Formula, System, Theory, Remark, Result
aqueous cleavage of the Si-O bond of Si(OH)2-O in the ring Si(OH)2O(SiH2O)3 (a cluster model of SiO2) by HF2⁻, "3 added explicit waters, c(etchant) = 1 mol/L, along the associative path", ωB97M-V/C-PCM//B3LYP-D4, this method missed its lab check, "ΔG of the reactant complex vs. separated reactants (25 °C) 12.5 kJ/mol; Gibbs free energy of the first transition state (Si-F bond formation) relative to the separated reactants at 25 °C 36.8 kJ/mol; free energy ΔG of the reaction intermediate referenced to infinitely separated reactants (adduct, 25 °C) 25.6 kJ/mol; G_rel of transition state 2 (H transfer and Si–O bond rupture, 25 °C, zero at the isolated reactants) 43.7 kJ/mol; ΔG of the product complex vs. separated reactants (25 °C) 17.1 kJ/mol"
H₃PO₄ pathway for Si–N cleavage of the SiO_xN_y model cluster Si(NHSiH₃)(OSiH₃)(OH)-NHSiH₃ in water, "3 added explicit waters, c(etchant) = 1 mol/L, along the associative path", LC-ωPBE-D3(BJ)/SMD//B3LYP-D4, this method missed its lab check, "ΔG of the reactant complex vs. separated reactants (25 °C) 24.4 kJ/mol; Gibbs free energy of the first transition state (Si-O bond formation) relative to the separated reactants at 25 °C 44.9 kJ/mol; free energy ΔG of the reaction intermediate referenced to infinitely separated reactants (adduct, 25 °C) 2.2 kJ/mol; free energy of the second transition state (Si–N bond breaking) relative to the isolated reactants at 25 °C 22.1 kJ/mol; ΔG of the product complex vs. separated reactants (25 °C) -30.6 kJ/mol"
"aqueous TiF₃-OTi(OH)₃ + HF₂⁻ reaction (Ti–O cleavage, TiO₂ cluster model)", "explicit solvation by 3 further H2O, 1 mol dm⁻³ etchant, mechanism in which the metal first coordinates the new ligand", LC-ωPBE-D3(BJ)/SMD//B3LYP-D4, "this method missed its lab check; includes the metal's uptake of water; the metal may hold too few waters; forms with a further bridge, which can be much lower, were left out", "ΔG of the reactant complex vs. separated reactants (25 °C) -21.8 kJ/mol; ΔG‡(TS1) vs. separated reactants (Ti–F formation + H transfer, 25 °C) 0.5 kJ/mol; free energy of intermediate 1 (bond not yet cleaved, new ligand other than water bound to the metal) at 25 °C with respect to the separated reactants -38.4 kJ/mol; ΔG_TS2 (Ti-F bond forming + H transfer, T = 25 °C, relative to the free reactants) -18.1 kJ/mol; Gibbs free energy of the second intermediate (bond intact, new non-water ligand on the metal) relative to the separated reactants at 25 °C -55.6 kJ/mol; relative Gibbs energy of the third transition state (hydrogen transfer, 25 °C, separated reactants = 0) -49.2 kJ/mol"
"the aqueous cleavage of the Ge-Si bond of GeH-Si at a corner of a ten-atom cage cut from silicon and capped with H, as on a (111) face, with Si elsewhere (a cluster model of SiGe) by HF2⁻", "3 further explicit waters, etchant at 1 mol/L, direct path with no adduct", ωB97M-V/C-PCM//B3LYP-D4, this method missed its lab check, "ΔG of the reactant complex vs. separated reactants (25 °C) 40.3 kJ/mol; Gibbs energy at 25 °C of the activated complex (forming Ge···F, breaking Ge···Si, transfer of H) minus that of the isolated reactants 177.0 kJ/mol; ΔG of the product complex vs. separated reactants (25 °C) 43.2 kJ/mol"
cleavage of the Si–N bond of the silicon nitride cluster model SiF₃-N(SiH₃)₂ by H₂SO₄ in aqueous solution, associative route in 1 M pre-associated etchant with 3 extra explicit solvent waters, ωB97M-V/SMD//B3LYP-D4, this method missed its lab check, "ΔG of the reactant complex vs. separated reactants (25 °C) 32.9 kJ/mol; G_rel of the 1st intermediate (adduct, T = 25 °C, referenced to separated reactants) 35.5 kJ/mol; Gibbs free energy change from the isolated reactants to the second transition state (hydrogen transfer) at 25 °C 51.4 kJ/mol; ΔG(IM2) relative to isolated reactants (adduct, T = 25 °C) 38.8 kJ/mol; Gibbs free energy of the third intermediate (adduct) relative to the separated reactants at 25 °C 23.9 kJ/mol; Gibbs energy of the fourth transition state relative to the separated reactants (Si-O forms and H transfer, 25 °C) 43.6 kJ/mol"
the aqueous oxidation of the Si-H bond of Si(OSiH3)(SiH3)2-H (a cluster model of silicon's native oxide) by H2O2, "3 further explicit waters, etchant at 1 mol/L, multistep oxidation", PBE0-D3(BJ)/SMD//B3LYP-D4, this method missed its lab check, "ΔG of the reactant complex vs. separated reactants (25 °C) 29.8 kJ/mol; free energy ΔG of the reaction intermediate referenced to infinitely separated reactants (adduct, 25 °C) 75.6 kJ/mol; relative Gibbs energy of TS2 at 25 °C (forming H-O, breaking Si-H and O-O, transferring H, separated reactants = 0) 109.5 kJ/mol; ΔG of the product complex vs. separated reactants (25 °C) -414.6 kJ/mol"
aqueous cleavage of the Si-Si bond of Si(BH3⁻)(SiH3)(OH)-SiH3 (a cluster model of silicon with boron) by HF, "3 additional explicit water molecules, 1 M etchant, direct pathway without adduct formation", DLPNO-CCSD(T)/CBS//B3LYP-D4 plus ωB97M-V/SMD solvation, this method missed its lab check, "ΔG of the reactant complex vs. separated reactants (25 °C) 21.3 kJ/mol; Gibbs energy of the first transition state relative to the separated reactants (Si-F forms, Si-Si breaks and 2 H transfers, 25 °C) 111.8 kJ/mol; relative Gibbs energy ΔG of the intermediate (bond cleaved, incoming group bound to the central atom, 25 °C, separated reactants as zero) 75.7 kJ/mol; ΔG of the product complex vs. separated reactants (25 °C) -90.1 kJ/mol"
the aqueous cleavage of the Si-O bond of Si(OH)F2-OSiH3 (a cluster model of SiO2) by water (helped by H2PO4⁻), "3 further explicit waters, etchant at 1 mol/L, associative path", ωB97M-V/C-PCM//B3LYP-D4, this method missed its lab check, "ΔG of the reactant complex vs. separated reactants (25 °C) 5.1 kJ/mol; Gibbs free energy of the first transition state (Si-O bond formation) relative to the separated reactants at 25 °C 21.4 kJ/mol; G_rel of the 1st intermediate (adduct, T = 25 °C, referenced to separated reactants) 12.8 kJ/mol; Gibbs free energy change from the isolated reactants to the second transition state (hydrogen transfer) at 25 °C 11.7 kJ/mol; ΔG(IM2) relative to isolated reactants (adduct, T = 25 °C) 8.8 kJ/mol; Gibbs free energy of the third intermediate (adduct) relative to the separated reactants at 25 °C 27.9 kJ/mol"
"Hf silicate Hf-O bond cleavage by HF (Hf(OH)₃-OSi(OH)₃ cluster, water as solvent)", "explicit solvation by 3 further H2O, 1 mol dm⁻³ etchant, mechanism in which the metal first coordinates the new ligand", ωB97M-V/C-PCM//B3LYP-D4, "this method missed its lab check; includes the metal's uptake of water; the metal may hold too few waters; forms with a further bridge, which can be much lower, were left out", "ΔG of the reactant complex vs. separated reactants (25 °C) -72.4 kJ/mol; Gibbs free energy of the first transition state (Hf-F bond formation) relative to the separated reactants at 25 °C -1.2 kJ/mol; free energy of intermediate 1 (bond not yet cleaved, new ligand other than water bound to the metal) at 25 °C with respect to the separated reactants -112.7 kJ/mol; free energy at 25 °C of the second activated complex (2 hydrogen transfers) relative to the sum of the individual reactant free energies -69.1 kJ/mol; Gibbs free energy of the second intermediate (bond intact, new non-water ligand on the metal) relative to the separated reactants at 25 °C -78.3 kJ/mol; relative Gibbs energy of TS3 (Hf-O scission, 25 °C, separated reactants = 0) -38.0 kJ/mol"
the aqueous cleavage of the Ga-P bond of Ga(OH)2(H2O)-PH2 (a cluster model of GaP) by acid hydrolysis with H3O⁺, "1 further explicit water, etchant at 1 mol/L, hydrolysis", PBE0-D3(BJ)/SMD//B3LYP-D4, "this method missed its lab check; includes the metal's uptake of water; the metal may hold too few waters; with so few waters the separated reactants lie too high, so the etchant seems too reactive", "ΔG of the reactant complex vs. separated reactants (25 °C) -26.7 kJ/mol; G(TS1) − G(separated reactants) for H transfer at 25 °C 26.7 kJ/mol; G(intermediate) − G(separated reactants) at 25 °C (bond intact, no new metal-bound group other than water) -12.9 kJ/mol; ΔG of the product complex vs. separated reactants (25 °C) -4.7 kJ/mol"
attack of aqueous H₂F₃⁻ that breaks the Si–Si bond of the Si cluster model SiH₃-SiH₃, "3 added explicit waters, c(etchant) = 1 mol/L, along the associative path", ωB97M-V/C-PCM//B3LYP-D4, this method missed its lab check, "ΔG of the reactant complex vs. separated reactants (25 °C) 32.4 kJ/mol; first transition-state Gibbs energy referenced to infinitely separated reactants (silicon–fluorine bond formation and 2 hydrogen transfers, 25 °C) 80.9 kJ/mol; free energy ΔG of the reaction intermediate referenced to infinitely separated reactants (adduct, 25 °C) 71.4 kJ/mol; G(TS2) − G(separated reactants) for Si–Si breaking with 2 H transfers at 25 °C 98.6 kJ/mol; ΔG of the product complex vs. separated reactants (25 °C) -70.4 kJ/mol"
the aqueous cleavage of the Si-H bond of Si-H on the dimer of a nine-atom cage cut from Si(100) and capped with H (a cluster model of silicon) by water, "3 further explicit waters, in pure water, associative path", ωB97M-V/SMD//B3LYP-D4, this method missed its lab check, "ΔG of the reactant complex vs. separated reactants (25 °C) 20.6 kJ/mol; free energy ΔG of the reaction intermediate referenced to infinitely separated reactants (adduct, 25 °C) 118.2 kJ/mol; ΔG(separated reactants → TS2) at 25 °C (2 H transfers with Si–H bond breaking) 138.6 kJ/mol; ΔG of the product complex vs. separated reactants (25 °C) -20.8 kJ/mol"
"aqueous Al(OH)F(H₂O)-OAl(OH)₂(H₂O) + HF reaction (Al–O cleavage, Al₂O₃ cluster model)", "explicit solvation by 3 further H2O, 1 mol dm⁻³ etchant, mechanism in which the metal first coordinates the new ligand", r2SCAN-D4/SMD//B3LYP-D4, "this method missed its lab check; includes the metal's uptake of water; the metal may hold too few waters; forms with a further bridge, which can be much lower, were left out", "ΔG of the reactant complex vs. separated reactants (25 °C) -47.1 kJ/mol; ΔG‡(TS1) vs. separated reactants (Al–F formation + H transfer, 25 °C) 13.1 kJ/mol; relative Gibbs energy ΔG of the intermediate (bond uncleaved, incoming non-water group bound to the metal, 25 °C, separated reactants as zero) -75.6 kJ/mol; free energy of the second transition state (Al–O bond breaking) relative to the isolated reactants at 25 °C -29.7 kJ/mol; ΔG of the product complex vs. separated reactants (25 °C) -61.4 kJ/mol"
"aqueous Si(OH)₃-OSi(OH)₃ + HF reaction (Si–O cleavage, SiO₂ cluster model)", "3 added explicit waters, c(etchant) = 1 mol/L, along the associative path", LC-ωPBE-D3(BJ)/SMD//B3LYP-D4, this method missed its lab check, "ΔG of the reactant complex vs. separated reactants (25 °C) 18.5 kJ/mol; Gibbs free energy of the first transition state (Si-F bond formation) relative to the separated reactants at 25 °C 59.5 kJ/mol; G_rel of the 1st intermediate (adduct, T = 25 °C, referenced to separated reactants) 35.5 kJ/mol; Gibbs free energy change from the isolated reactants to the second transition state (hydrogen transfer) at 25 °C 36.2 kJ/mol; ΔG(IM2) relative to isolated reactants (adduct, T = 25 °C) 34.9 kJ/mol; relative Gibbs energy of TS3 (Si-O scission, 25 °C, separated reactants = 0) 44.0 kJ/mol"
"aqueous-phase rupture of the Si–O linkage in Si(OSiH₃)F₂-OSiH₃, a cluster mimicking SiO₂, by HF₂⁻ in the presence of NH₄⁺", associative route in 1 M pre-associated etchant with 3 extra explicit solvent waters, ωB97M-V/SMD//B3LYP-D4, this method missed its lab check, "ΔG of the reactant complex vs. separated reactants (25 °C) 20.1 kJ/mol; Gibbs free energy of the first transition state (Si-F bond formation) relative to the separated reactants at 25 °C 23.8 kJ/mol; G_rel of the 1st intermediate (adduct, T = 25 °C, referenced to separated reactants) 5.9 kJ/mol; G_rel of TS2 (Si–F forming, 3 × H transfer, 25 °C, zero at isolated reactants) 27.8 kJ/mol; ΔG(IM2) relative to isolated reactants (adduct, T = 25 °C) -3.5 kJ/mol; relative Gibbs energy of TS3 (Si-O scission, 25 °C, separated reactants = 0) 10.0 kJ/mol"
the aqueous cleavage of the Al-N bond of Al(OH)2(H2O)-NHAl(OH)2(H2O) (a cluster model of AlN) by H2SO4, "3 further explicit waters, etchant at 1 mol/L, its parts already together, a path on which the metal first binds the new group", PBE0-D3(BJ)/SMD//B3LYP-D4, "this method missed its lab check; includes the metal's uptake of water; the metal may hold too few waters; forms with a further bridge, which can be much lower, were left out", "ΔG of the reactant complex vs. separated reactants (25 °C) -43.0 kJ/mol; ΔG‡(TS1) vs. separated reactants (Al–O formation + H transfer, 25 °C) -32.9 kJ/mol; relative Gibbs energy ΔG of the intermediate (bond uncleaved, incoming non-water group bound to the metal, 25 °C, separated reactants as zero) -86.9 kJ/mol; free energy of the second transition state (Al–N bond breaking) relative to the isolated reactants at 25 °C -7.1 kJ/mol; ΔG of the product complex vs. separated reactants (25 °C) -102.4 kJ/mol"
"Sn silicate Sn-O scission by H₂O₂(aq) (cluster model Sn(OH)₃-OSi(OH)₃, no O-O scission)", "explicit solvation by 3 further H2O, 1 mol dm⁻³ etchant, mechanism in which the metal first coordinates the new ligand", PBE0-D3(BJ)/SMD//B3LYP-D4, "this method missed its lab check; includes the metal's uptake of water; the metal may hold too few waters; forms with a further bridge, which can be much lower, were left out", "ΔG of the reactant complex vs. separated reactants (25 °C) -33.5 kJ/mol; Gibbs free energy of the first transition state (Sn-O bond formation) relative to the separated reactants at 25 °C -10.5 kJ/mol; free energy of intermediate 1 (bond not yet cleaved, new ligand other than water bound to the metal) at 25 °C with respect to the separated reactants -21.3 kJ/mol; free energy at 25 °C of the second activated complex (2 hydrogen transfers) relative to the sum of the individual reactant free energies 0.4 kJ/mol; Gibbs free energy of the second intermediate (bond intact, new non-water ligand on the metal) relative to the separated reactants at 25 °C -6.3 kJ/mol; relative Gibbs energy of TS3 (Sn-O scission, 25 °C, separated reactants = 0) 13.9 kJ/mol"
Si-Ge oxidation reaction of SiF₃-GeH₃ (a molecular model of SiGe) with aqueous peroxyacetic acid, "with 3 extra water molecules treated explicitly, 1 mol L⁻¹ etchant, oxidation via a multistep mechanism", r2SCAN-D4/SMD//B3LYP-D4, this method missed its lab check, "ΔG of the reactant complex vs. separated reactants (25 °C) 26.0 kJ/mol; ΔG‡(TS1) vs. separated reactants (Si–O formation + H transfer, 25 °C) 26.6 kJ/mol; free energy ΔG of the reaction intermediate referenced to infinitely separated reactants (adduct, 25 °C) 11.6 kJ/mol; Gibbs free energy change from the free reactants to the second transition state (Ge–O bond forms as the Si–Ge and O–O bonds break and hydrogen is transferred) at 25 °C 3.1 kJ/mol; ΔG of the product complex vs. separated reactants (25 °C) -447.9 kJ/mol"
reaction of Zr(OH)₃-NHZr(OH)₃ (a model cluster for the oxidized zirconium nitride surface) with H₂O₂ in water that breaks the Zr–N bond without O–O cleavage, "explicit solvation by 3 further H2O, 1 mol dm⁻³ etchant, mechanism in which the metal first coordinates the new ligand", r2SCAN-D4/SMD//B3LYP-D4, "this method missed its lab check; includes the metal's uptake of water; the metal may hold too few waters; forms with a further bridge, which can be much lower, were left out", "ΔG of the reactant complex vs. separated reactants (25 °C) -127.6 kJ/mol; free energy of intermediate 1 (bond not yet cleaved, new ligand other than water bound to the metal) at 25 °C with respect to the separated reactants -140.5 kJ/mol; free energy at 25 °C of the second activated complex (2 hydrogen transfers) relative to the sum of the individual reactant free energies -99.9 kJ/mol; Gibbs free energy of the second intermediate (bond intact, new non-water ligand on the metal) relative to the separated reactants at 25 °C -160.1 kJ/mol; free energy of intermediate 3 with respect to the isolated reactants at 25 °C (bond not yet cleaved, metal bearing a new group other than water) -162.1 kJ/mol; ΔG of the product complex vs. separated reactants (25 °C) -205.7 kJ/mol"
"Si–N bond-breaking step in wet etching of silicon nitride by aqueous OH⁻ (Si(NH₂)-NH at one corner of a Si₄(NH)₆ cage cluster, H at the others)", "3 added explicit waters, c(etchant) = 1 mol/L, along the associative path", PBE0-D3(BJ)/SMD//B3LYP-D4, this method missed its lab check, "ΔG of the reactant complex vs. separated reactants (25 °C) 22.4 kJ/mol; Gibbs free energy of the first transition state (Si-O bond formation) relative to the separated reactants at 25 °C 54.5 kJ/mol; free energy ΔG of the reaction intermediate referenced to infinitely separated reactants (adduct, 25 °C) 25.4 kJ/mol; G_rel of transition state 2 (H transfer and Si–N bond rupture, 25 °C, zero at the isolated reactants) 33.6 kJ/mol; ΔG of the product complex vs. separated reactants (25 °C) -88.5 kJ/mol"
the aqueous cleavage of the Si-N bond of Si(NH2)3-NHSi(CH3)3 (a cluster model of SiCN) by HF with H3O⁺, "3 further explicit waters, etchant at 1 mol/L, its parts already together, associative path", LC-ωPBE-D3(BJ)/SMD//B3LYP-D4, this method missed its lab check, "ΔG of the reactant complex vs. separated reactants (25 °C) -56.1 kJ/mol; Gibbs free energy of the first transition state (Si-F bond formation) relative to the separated reactants at 25 °C -31.3 kJ/mol; G_rel of the 1st intermediate (adduct, T = 25 °C, referenced to separated reactants) -120.3 kJ/mol; ΔG_TS2 relative to the free reactants (Si-O bond forming, T = 25 °C) -64.0 kJ/mol; ΔG(IM2) relative to isolated reactants (adduct, T = 25 °C) -92.0 kJ/mol; ΔG(separated reactants → TS3) at 25 °C with 2 H transfers in TS3 -82.3 kJ/mol"
H₃O⁺-assisted B–O bond scission by aqueous HF in the B(OH)F–OSi(OH)₃ cluster model of borosilicate glass, associative route in 1 M pre-associated etchant with 3 extra explicit solvent waters, LC-ωPBE-D3(BJ)/SMD//B3LYP-D4, this method missed its lab check, "ΔG of the reactant complex vs. separated reactants (25 °C) 25.3 kJ/mol; ΔG‡(TS1) vs. separated reactants (B–F formation + H transfer, 25 °C) 37.8 kJ/mol; G_rel of the 1st intermediate (adduct, T = 25 °C, referenced to separated reactants) 8.0 kJ/mol; Gibbs free energy change from the isolated reactants to the second transition state (hydrogen transfer) at 25 °C 14.0 kJ/mol; ΔG(IM2) relative to isolated reactants (adduct, T = 25 °C) 9.5 kJ/mol; ΔG of the product complex vs. separated reactants (25 °C) -2.8 kJ/mol"
"aqueous Al(OH)₂(H₂O)-NHAl(OH)₂(H₂O) + OH⁻ reaction (Al–N cleavage, AlN cluster model)", "explicit solvation by 3 extra waters, 1 molar etchant, hydrolytic mechanism", PBE0-D3(BJ)/SMD//B3LYP-D4, "this method missed its lab check; includes the metal's uptake of water; the metal may hold too few waters; forms with a further bridge, which can be much lower, were left out", ΔG of the reactant complex vs. separated reactants (25 °C) -54.9 kJ/mol; free energy barrier to Al–N bond breaking measured from the isolated reactants at 25 °C -2.7 kJ/mol; ΔG of the product complex vs. separated reactants (25 °C) -81.9 kJ/mol
the aqueous cleavage of the Si-O bond of Si(CH3)3-OSi(CH3)3 by acid hydrolysis with H3O⁺, "3 further explicit waters, etchant at 1 mol/L, direct path with no adduct", ωB97M-V/SMD//B3LYP-D4, "this method missed its lab check; probably too high, as the hydronium must stay beside the bond", ΔG of the reactant complex vs. separated reactants (25 °C) 29.7 kJ/mol; ΔG of the product complex vs. separated reactants (25 °C) 46.5 kJ/mol